Calculated properties

Sc₂CrIrO₈ [No. 65] was studied in r2SCAN, where its shear modulus equals 91.9 GPa, its Young's modulus equals 240 GPa, its Poisson ratio equals 0.31, its density equals 5.78 g/cm³, its hydrostatic bulk modulus equals 201 GPa and its universal anisotropy index equals 2.4.